Simulation summary

formation of the GeH3⁻ fragment ion from gas-phase Ti(GeH3)Cl3⁻ by neutral loss of TiCl3
functional: ωB97M-V//ωB97X-D3(BJ)
remark: not checked against measurements
energy change on dissociation at 0 K: 2.76 eV

OH-covered a-InGaZnO4 with 6.9 OH sites per nm², reaction O-H* + SiCl4 → O-SiCl3* + HCl (first ligand exchange), periodic cell with a 1.16 nm² cross section
functional: r2SCAN+rVV10
remark: not checked against measurements; one patch of a glass that a learned potential made
pre-reaction adsorption energy (negative = energetically favorable): -1.25 eV
E_rxn (non-interacting reactants to non-interacting products): -0.89 eV
reaction energy ΔE_r before product desorption, referenced to the separated reactants: -1.25 eV
desorption energy E_des of the gaseous product: 0.36 eV

diamond cubic silicon, Ge_Si–H_i pair, charge 0, spin 1/2, about C3v symmetry, nucleus: Si with 4 Si at 2.36 Å, 4.46 Å from the atom with the most spin, mean of 3 alike
functional: DFT-HSE06
remark: this charge is never the stable one; probably depends on the cell's size; the isotropic part lacks core polarization
²⁹Si A-tensor principal component of least magnitude: -8.37 MHz
²⁹Si A-tensor principal component of second-largest magnitude: -8.49 MHz
largest-magnitude principal value of the ²⁹Si hyperfine tensor: -9.20 MHz

CH3CH(CH3)OH(ads) → CH3CH(CH2)OH(ads) + H(ads) on the Rh(111) surface
functional: harmonic transition-state theory on rev-vdW-DF2
remark: this method missed its lab check on barriers
log10 of the forward rate constant in s⁻¹ at 200 °C: 6.4
log10 of the forward rate constant in s⁻¹ at 300 °C: 7.4
log10 of the forward rate constant in s⁻¹ at 400 °C: 8.1
log10(k_rev/s⁻¹) at 300 °C, per site at unit coverages: 7.2
log₁₀ of the surface reaction probability per collision from the gas phase at 300 °C: -2.3

reaction Co(tmeda)Cl2* + H* → Co(tmeda)Cl* + HCl* on Al/Co-terminated CoAl(110), tmeda: tetramethylethylenediamine
functional: harmonic transition-state theory on r2SCAN+rVV10//rev-vdW-DF2
remark: the same calculation in rev-vdW-DF2 missed its lab check on barriers; the energy of spin polarization is rev-vdW-DF2's; may be too high, as its change with spin is borrowed; only an estimate, as no saddle converged; the slab's lower magnetic state isn't used
log10 of the forward rate constant in site⁻¹ s⁻¹ at 200 °C and unit coverages: -1.2
log10 of the forward rate constant in site⁻¹ s⁻¹ at 300 °C and unit coverages: 1.3
log10 of the forward rate constant in site⁻¹ s⁻¹ at 400 °C and unit coverages: 3.1
log10(k_rev/s⁻¹) at 300 °C, per site at unit coverages: 10.7

dissociative electron attachment to gas-phase NiBr producing Ni⁻ and Br
functional: ωB97M-V//ωB97X-D3(BJ)
remark: not checked against measurements; includes a large, rough spin-orbit shift
E_th (thermochemical, 0 K): 2.39 eV

cobalt (Co) in P63/mmc, freestanding nanowire (growth direction [10-10], diameter 0.56 nm), 10 atoms per unit cell
functional: r2SCAN on rescaled PBEsol geometries
remark: a lower magnetic state may have been missed
DOS at E_F: 0.636 states/(eV atom)

clean anatase TiO2(001) with adsorbed TiCl4, molecular adsorption, coverage 0.78 nm⁻²
functional: r2SCAN+rVV10
remark: partly dissociated, with a bond stretched by over 18%; the real surface's reconstruction is left out; at best metastable, as a reacted form is lower in r2SCAN+rVV10; a bond of the surface opens
E_def(surface): 3.52 eV
adsorbate distortion energy: 3.99 eV
ΔE_int of the deformed adsorbate and slab: -11.06 eV
nonlocal dispersion component of E_ads: -0.49 eV
ΔZPE of adsorption: 0.04 eV
highest harmonic wavenumber of the adsorbate: 559 cm⁻¹

carbon (C) in Fd-3m, Gd_C defect
functional: G₀W₀@r2SCAN + r2SCAN relaxation energies
remark: not converged with the cell's size; an unsure finite-size correction; the host's gap may be too narrow; not checked against measurements; 4f levels left out
trap level E_t − E_v (2+/+): 0.68 eV

interstitial Al solute atom in hydrogenated amorphous silicon carbonitride SiCN:H (21% H), q = +2, midgap Fermi level, mean over the most stable site in each supercell
functional: DFT-r2SCAN
remark: not checked against measurements; the glass is a bond-switching model; the guest binds to a flaw of the glass in some cells; charge or spin leaves the guest in some cells; the glass settled further in some cells
formation energy with μ_Al = E(bulk Al): -0.03 eV
dissolution energy with respect to a free Al atom: -3.62 eV

O vacancy in the vicinity of the a-InGaZnO4/a-SiO2 interface (model no. 2), interface 1, depth 2.9 Å into a-SiO2, 2 silicon neighbors
functional: HISS
remark: one site in one model; includes a wider rearrangement of the stack; the carrier is trapped on other atoms nearby; not converged with the cell's size; the same calculation in HSE06 missed its lab check
Fermi level above the amorphous InGaZnO4 VBM at which charge states +2 and 0 have equal formation energy: 2.64 eV

antipolar orthorhombic Pbca ZrO2 with a barium cation fraction of 3.12% and a compensating oxygen-vacancy concentration of 1.56% of O sites, epitaxially strained to the (111) plane of the polar phase at +1% biaxial strain, in its own lowest-energy orientation, single Zr31BaO63 SQS
functional: r2SCAN+rVV10
effective coordination number of Ba: 7.3
average bond length of Ba: 2.632 angstrom
effective coordination number of Zr: 6.6
average bond length of Zr: 2.153 angstrom
effective coordination number of O: 3.3
average bond length of O: 2.152 angstrom

Ru(0001), with a quarter layer of O in hcp hollows (2×2), C atom (in C6H18N3Sn; bonded to 3 H and N; C-N 1.41 Å) of reacted Sn(NMe2)4 (split into C6H18N3Sn (on Ru) and C2H6N (on Ru)), coverage 0.99 per nm²
functional: r2SCAN+rVV10
remark: other products may be lower
shortest C-H bond distance: 1.09 angstrom
max. C-H bond distance: 1.18 angstrom
height h above the top non-H atom of the adsorbate-free slab: 1.7 angstrom

CHCCHCC(ads) → CCCHCC(ads) + H(ads) on NiAl(110) with mixed Al/Ni termination
functional: harmonic transition-state theory on rev-vdW-DF2
remark: this method missed its lab check on barriers
log10 of the forward rate constant in s⁻¹ at 200 °C: 3.9
log10 of the forward rate constant in s⁻¹ at 300 °C: 5.5
log10 of the forward rate constant in s⁻¹ at 400 °C: 6.7
log10(k_rev/s⁻¹) at 300 °C, per site at unit coverages: 6.5

aqueous cleavage of the Si-Si bond of SiH2(OH)-SiH2PH2 (a cluster model of phosphorus-doped silicon) by OH⁻, 3 extra explicit H2O, [etchant] = 1 M, associative pathway
functional: LC-ωPBE-D3(BJ)/SMD//B3LYP-D4
remark: this method missed its lab check; in ωB97M-V/SMD it lies below a neighboring minimum, so is no barrier from that side
Gibbs energy change from the separated reactants to transition state 2 (Si–Si bond scission) at 25 °C: 31.3 kJ/mol

WCl2(NH2)⁻ + Cl dissociation channel of electron attachment to an isolated WCl3(NH2) molecule
functional: B2GP-PLYP-D3(BJ)//ωB97X-D3(BJ)
remark: not checked against measurements; a ground state's spin is unsure
E_th (thermochemical, 0 K): 2.75 eV

bare Cu(111) surface, reaction HfCp(NMe2)3 → C11H22HfN3* + H* (by C-H scission; HfCp(NMe2)3 = (cyclopentadienyl)tris(dimethylamido)hafnium) at a full inhibitor layer of 2,2,6,6-tetramethyl-3,5-heptanedione (enol) (bound by Hthd → C11H19O2* + ½ H2; 1.3 per nm²), less one molecule per cell,, lateral cell area: 1.48 nm²
functional: optB88-vdW//r2SCAN+rVV10
remark: not checked against measurements; the inhibitors move aside, over an unknown barrier
energy of the transition state with respect to the separated reactants: -0.81 eV
barrier height measured from the adsorbed state: 0.77 eV
increase in TS energy caused by the inhibitor, relative to the uninhibited surface, each at its best site: -0.27 eV

H2O2-induced oxidation in water of the Ge–Te linkage in a GeH2(OH)–TeGeH3 cluster representing GeTe, multistep oxidation in 1 M etchant with 3 extra explicit solvent waters
functional: ωB97M-V/SMD//B3LYP-D4
remark: this method missed its lab check; probably too high, as this functional overestimates saddles with a long O-O bond
Gibbs energy of the first transition state relative to the separated reactants (Te-O forms, O-O breaks and H transfer, 25 °C): 121.7 kJ/mol

OH-terminated α-cristobalite SiO2(101) bearing 4.9 single Si–OH groups per square nanometer, surface O atom (bonded to Si, and to Ta of the adsorbate; 0.3 Å below the adsorbate-free surface's top heavy atom) beside the adsorbed product of the step O-TaCl4* + AlMe3 → O-TaMeCl3* + AlMe2Cl (earlier: TaCl5 binds at O-H and loses Cl as HCl), areal coverage of 0.61 per square nanometer
functional: PBEsol ΔSCF on r2SCAN+rVV10 geometries
remark: its lab check passed, but had no case like this; the product may have lower forms
O 1s XPS binding energy referred to the vacuum level of the surface before adsorption and calibrated to a single measured peak: 537.77 eV
O 1s relative binding energy (substrate line set to zero): -0.18 eV

amorphous In-Ga-Zn oxide (In:Ga:Zn = 1:3:2), Ga atom (bonded to 4 O at 1.82 to 1.89 Å) (the highest in coupling of 3 such), defect-free, quenched sample 1
functional: DFT-r2SCAN
remark: such values missed their lab check; a learned potential made the glass
gallium-71 quadrupolar coupling C_Q: 22.3 MHz
asymmetry parameter of the nuclear quadrupole interaction: 0.22

WF6 + HCl → WClF5 + HF (gas-phase protonolysis)
functional: r2SCAN-D4//ωB97X-D3(BJ)
remark: the same calculation in ωB97M-V missed its lab check on transition metals' reaction enthalpies
Δ_rH(298 K): 40.6 kJ/mol

C4H5O4⁻ in aqueous solution, singlet, protonated at carboxyl O; ligand, in any protonation state: succinate
functional: B3LYP-D4/C-PCM with no outer waters
O-H bond distance (most positive H): 0.976 angstrom
vibrational ZPE: 242.4 kJ/mol

aqueous [Co(C3H3N2)(H2O)5]²⁺, octahedral, quintet, ligand bound by 1 ring N; ligand, in any protonation state: imidazole
functional: ωB97M-V/SMD//B3LYP-D4 with no outer waters
remark: a ligand is largely a radical, so the oxidation state is only formal
Co–N(ring) Wiberg bond index: 0.21
lowest Co–O(H2O) WBI: 0.15
greatest Co–O_w Wiberg index among the water ligands: 0.16

amorphous In-Zn oxide (In:Zn = 5:1), O atom (bonded to 4 In; 2.96 Å from the defect) at an O vacancy holding one H (charge +1; as H on metal; the missing O was bonded to 3 In; nearest metals In at 2.1 Å, In at 2.3 Å, In at 2.5 Å, In at 3.1 Å and In at 3.2 Å)
functional: HSE06 on r2SCAN geometries
remark: such values missed their lab check; a learned potential made the glass
nuclear quadrupole coupling constant C_Q of ¹⁷O: -2.62 MHz